Simulation summary

orthorhombic PuSc2TlO8 (Cmmm, #65) by HSE06 -> theoretical band gap 2.52 eV
triclinic PdHg2KBr8 (P-1, #2) by r2SCAN+rVV10 -> energy offset ΔE to the next same-spin valence band 0.27 eV
monoclinic SnMgSb (Cm, #8) by r2SCAN+rVV10 -> Drude plasma frequency 0.62 eV, root-mean-square Fermi velocity 3.79 ×10⁵ m/s, resistivity–mean free path product (ρλ) 516 ×10⁻¹⁶ Ω m², ωp,min 0.36 eV, largest principal plasma frequency 0.80 eV, electrical resistivity times electron mean free path (ρ·λ) for transport along the best axis 309 ×10⁻¹⁶ Ω m²
rhombohedral Fe8Ta3Hf (R3m, #160) by r2SCAN -> average Bader charge of Hf 1.43 e, average Bader charge of Ta 0.78 e, average Bader charge of Fe -0.47 e